With optB88-vdW//rev-vdW-DF2, we obtain for O$_2$ adsorbed on Rh(211) with an O precoverage of 7.5 nm⁻² (1.07 nm² cell) (remark: the same calculation in rev-vdW-DF2 missed its lab check on clean surfaces; an adsorbed state may be short-lived; it may split as it lands) a change in E$_{ads}$ with respect to the pristine surface (positive = less strongly bound) of 0.99 eV.

With rev-vdW-DF2, we obtain for (CH$_3$)$_3$CNH$_2$ adsorbed on Mo(110) with a precoverage of 10.7 CO nm⁻² (1.12 nm² cell) (remark: this method missed its lab check on clean surfaces; it binds differently on the clean surface) a change in E$_{ads}$ with respect to the pristine surface (positive = less strongly bound) of 0.95 eV.